Computed values

HSE06+D3(BJ)//r2SCAN+rVV10 predicts that a 2-atom Mo cluster on α-cristobalite SiO2(101) with 4.9 Si-H per nm² (unreacted with the surface) (remark: the same calculation in r2SCAN+rVV10 missed its lab check; rests on an intact structure that is metastable against reacting with the surface) has an energy of the heaped or upright form less the flat-lying form of 0.09 eV.